Calculated properties

| Compound | Symmetry | System | Theory | Result |
|---|---|---|---|---|
| Ta2WC3 | I4/mmm, tetragonal | (001) face, slab thickness = 13.2 Å | DFT (PBEsol) | near-Fermi-level density of states (DOS, window half-width ≈ 0.2 eV) 0.403 states/eV per atom |
| RuO2 | C2/m | (001) surface, 10.8 Å film | vdW-DF-C09 | near-Fermi-level density of states (DOS, window half-width ≈ 0.2 eV) 0.624 states/eV per atom |
| Fe5Co6Al | - | (001) surface slab, ~12 Å slab cut parallel to the {110} planes of the cubic parent structure | HSE06 hybrid DFT | near-Fermi-level density of states (DOS, window half-width ≈ 0.2 eV) 0.136 states/eV per atom; spin polarization ratio near the Fermi energy 97.47 %; largest single-site spin moment (m_max) 3.341 Bohr magnetons |
| Zr3SiO | Cmcm, orthorhombic | (100) face, slab thickness = 3.5 Å | HSE06 hybrid DFT | near-Fermi-level density of states (DOS, window half-width ≈ 0.2 eV) 0.342 states/eV per atom |
| NiSe | P42/mnm, tetragonal | (110) face, slab thickness = 9.1 Å | HSE06 hybrid DFT | near-Fermi-level density of states (DOS, window half-width ≈ 0.2 eV) 0.592 states/eV per atom |
| WCo | R-3m, rhombohedral | (10-10) face, slab thickness = 5.4 Å | r2SCAN meta-GGA | near-Fermi-level density of states (DOS, window half-width ≈ 0.2 eV) 0.905 states/eV per atom; spin polarization ratio near the Fermi energy -14.60 %; largest single-site spin moment (m_max) 1.684 Bohr magnetons |
| LaRh4In6 | I-42m, tetragonal | (001) face, slab thickness = 14.9 Å | r2SCAN meta-GGA | near-Fermi-level density of states (DOS, window half-width ≈ 0.2 eV) 0.497 states/eV per atom |
| Po | R-3m, rhombohedral | - | HSE12 | near-Fermi-level density of states (DOS, window half-width ≈ 0.2 eV) 0.406 states/eV per atom; average vF 21.97 10⁵ m/s |
| Hf2PtAu | - | (001) film, about 13 Å thick (on the ordered crystal's own axes) | optB88-vdW | near-Fermi-level density of states (DOS, window half-width ≈ 0.2 eV) 0.744 states/eV per atom |
| CuAl8 | I4/mmm | - | rev-vdW-DF2 | near-Fermi-level density of states (DOS, window half-width ≈ 0.2 eV) 0.318 states/eV per atom |
| ZrCuSi | Pnma, orthorhombic | (001) face, slab thickness = 14.4 Å | DFT (PBEsol) | near-Fermi-level density of states (DOS, window half-width ≈ 0.2 eV) 0.664 states/eV per atom |
| Sc3Au2Ga4 | C2/m, monoclinic | - | rev-vdW-DF2 | near-Fermi-level density of states (DOS, window half-width ≈ 0.2 eV) 0.533 states/eV per atom |
| Ag3Zn3Al2 | C2/m | - | SCAN+rVV10 | near-Fermi-level density of states (DOS, window half-width ≈ 0.2 eV) 0.226 states/eV per atom |
| MgHfNiCu | F-43m | (110) surface, 4.4 Å film | r2SCAN meta-GGA | near-Fermi-level density of states (DOS, window half-width ≈ 0.2 eV) 0.833 states/eV per atom |
| HfTiTaPd | P4mm, tetragonal | (110) face, slab thickness = 11.4 Å | r²SCAN+SOC | near-Fermi-level density of states (DOS, window half-width ≈ 0.2 eV) 1.061 states/eV per atom |
| MoVSe4 | Pm, monoclinic | nanosheet, 2-layer slab | rev-vdW-DF2 | near-Fermi-level density of states (DOS, window half-width ≈ 0.2 eV) 0.637 states/eV per atom |
| Ca2LaAu2 | P4/mbm, tetragonal | (101) face, slab thickness = 7.6 Å | r2SCAN meta-GGA | near-Fermi-level density of states (DOS, window half-width ≈ 0.2 eV) 0.829 states/eV per atom |
| Sc3Zr | - | (0001) film, about 8 Å thick, with Lu for the outermost Sc | DFT (PBEsol) | near-Fermi-level density of states (DOS, window half-width ≈ 0.2 eV) 1.550 states/eV per atom |
| PdF4 | Cmce, orthorhombic | - | rVV10 | near-Fermi-level density of states (DOS, window half-width ≈ 0.2 eV) 0.709 states/eV per atom |
| LaAu2Ag2 | I4/mmm, tetragonal | (100) face, slab thickness = 4.0 Å | r²SCAN+SOC | near-Fermi-level density of states (DOS, window half-width ≈ 0.2 eV) 0.785 states/eV per atom |
| TaIr2Cu | I4/mmm, tetragonal | (100) face, slab thickness = 4.0 Å | DFT (PBEsol) | near-Fermi-level density of states (DOS, window half-width ≈ 0.2 eV) 0.892 states/eV per atom |
| CaNbO3 | R3c, rhombohedral | (11-20) face, slab thickness = 11.1 Å | r2SCAN meta-GGA | near-Fermi-level density of states (DOS, window half-width ≈ 0.2 eV) 0.331 states/eV per atom |
| Y2PtAl | P4/mmm, tetragonal | (110) face, slab thickness = 5.0 Å | r²SCAN+D3(BJ)+SOC | near-Fermi-level density of states (DOS, window half-width ≈ 0.2 eV) 1.176 states/eV per atom |
| TiNiAg | I4mm, tetragonal | (110) face, slab thickness = 13.4 Å | HSE06 hybrid DFT | near-Fermi-level density of states (DOS, window half-width ≈ 0.2 eV) 0.398 states/eV per atom |